Computed values

Calculations on hcp Ca with HSE06 yield a D(E) averaged from about 0.2 eV below to about 0.2 eV above EF of 0.953 states/eV per atom and an avg. Fermi velocity vF of 5.247 10⁵ m/s.

Calculations on As substituting for Sn (site 6 of 7) in Sn7Ge2Si5 (space group Imm2) (1 in 14) with PET-MAD-S 1.6 (machine-learned potential) yield a substitutional energy of 0.1 eV.

With optPBE-vdW, we obtain for a (001)-oriented NiPrGe₂ surface (space group Cmcm) (thickness t = 4.2 Å) (remark: doubtful) a D(E) averaged from about 0.2 eV below to about 0.2 eV above EF of 2.271 states/eV per atom.

With HSE06, we obtain for a film with its surfaces parallel to the (110) planes of GaInYLa (roughly 8 angstroms thick) a work function φ of 3.5 eV.